Computed values

crystal	symmetry	case	method	result
orthorhombic WTaNbAl9	Fmm2, orthorhombic	-	GGA-PBEsol	density of states within about 0.4 eV of the Fermi level 0.337 states/eV per atom; shear modulus (Hill average) 100.1 GPa; Young's modulus (Hill average) 243.1 GPa; Poisson's ratio (Hill average) 0.214; longitudinal speed of sound in a polycrystal 6.601 km/s; transverse speed of sound in a polycrystal 3.979 km/s
trigonal PtTiNb2S8	P3m1, trigonal	under biaxial strain of -1.2% in the (0001) plane	rVV10	density of states within about 0.4 eV of the Fermi level 0.387 states/eV per atom; energy relative to the unstrained cell 3.052 meV/atom; mean in-plane stress, positive in tension -2.147 GPa
Ti3ZnC2	P63/mmc	-	DFT-LDA	density of states within about 0.4 eV of the Fermi level 0.541 states/eV per atom
orthorhombic Sr2MgCdAl8	Immm, orthorhombic	-	r²SCAN	density of states within about 0.4 eV of the Fermi level 0.454 states/eV per atom; highest zone-centre vibration of the computed cell 316.7 cm⁻¹; energy of mixing from SrMgAl4 and SrCdAl4 in the P6/mmm structure 0.555 meV/atom